Simulation summary

bare (110)-oriented molybdenum surface, surface Mo atom (bonded to 10 Mo, and to C and O of the adsorbate; 0.1 Å above the adsorbate-free surface's top heavy atom) beside intact adsorbed tBuCOOH, adsorbate coverage of 0.89 per nm²
functional: PBEsol ΔSCF on r2SCAN+rVV10 geometries
remark: its lab check passed, but had no case like this
Mo 3d5/2 core-level binding energy (CLBE, Fermi-level reference, aligned to one measured peak): 227.77 eV
Mo 3d5/2 binding energy shift relative to the substrate peak: -0.12 eV